{"compound": "bimolecular oxidative-addition reaction between Mo(CH₂CHCHCH₂)₂(g) and CH₃CH₂I(g) producing Mo(CH₂CHCHCH₂)₂(C₂H₅)I(g)", "method": "ωB97M-V//ωB97X-D3(BJ)", "remark": "this method missed its lab check on activation energies; backside and radical paths weren't searched", "activation enthalpy at 298 K relative to the separated reactants on the triplet surface [kJ mol⁻¹]": 26.2}
{"compound": "amorphous indium-zinc oxide (1:2 In:Zn)", "system": "O atom (bonded to 3 Zn; 3.33 Å from the defect) at an O vacancy holding one H (charge -1; as H on metal; the missing O was bonded to 3 In and 1 Zn; nearest metals In at 2.2 Å, In at 2.2 Å, Zn at 2.3 Å, In at 2.3 Å and In at 3.1 Å)", "method": "DFT-r2SCAN", "remark": "such values missed their lab check; a learned potential made the glass; it may ionize in a larger cell; metals trap two of the electrons, and in HSE06 such forms are almost never as stable as charge +1", "¹⁷O quadrupole coupling C_Q (eQV_zz/h) [MHz]": 4.67, "asymmetry parameter η of the electric field gradient tensor": 0.29}